First-principles data

CoPdGeSi in Pm, monoclinic / PET-OMat-S (machine-learned potential) / ΔEf: -0.36 eV/atom
RbNaO in P4/nmm, tetragonal / PBEsol / ΔEf: -0.85 eV/atom
Mg4InSb in R-3m, rhombohedral / PET-OMAD-S (machine-learned potential) / ΔEf: -0.18 eV/atom
Gd3ZnAlS7 in P63 / PBE+U / ΔEf: -1.90 eV/atom
Li8SiO6 in P63cm / PBE (remark: doubtful: it includes the strain energy of another functional's geometry) / ΔEf: -2.12 eV/atom
W2SSe2Te in P3m1, P3m1 order with 5% unlike pairs / r2SCAN (remark: doubtful: it includes the strain energy of another functional's geometry) / ΔEf: -0.51 eV/atom
ZrSi5Ge6 in P3m1, trigonal / PET-MAD-S 1.6 (machine-learned potential) / ΔEf: 0.10 eV/atom
Sn2Ge3SSe4 in Cm / PET-OMat-S (machine-learned potential) / ΔEf: -0.29 eV/atom
TiMoN2 in P-3m1, trigonal / PET-MAD-S 1.6 (machine-learned potential) / ΔEf: -1.15 eV/atom
PbGeO2 in P4/nmm, tetragonal / rev-vdW-DF2 / ΔEf: -1.18 eV/atom
WS2, two-dimensional crystal / optB86b-vdW / ΔEf: -0.74 eV/atom
GeSi2 in Cm, monoclinic / PBE (remark: doubtful: it includes the strain energy of another functional's geometry) / ΔEf: 0.03 eV/atom
InGaAl3Sb5 in Imm2 / PET-MAD-S 1.6 (machine-learned potential) / ΔEf: -0.24 eV/atom
In3AlSb4 in Cm, Cm order with 38% unlike pairs / optB88-vdW (remark: doubtful: it includes the strain energy of another functional's geometry) / ΔEf: -0.12 eV/atom
Hf2GeSiTe8 in Pmmm / PBE / ΔEf: -0.20 eV/atom
AlGaN2 in P-6m2, hexagonal / PET-MAD-S 1.6 (machine-learned potential) (remark: doubtful: it includes the strain energy of another functional's geometry) / ΔEf: -0.64 eV/atom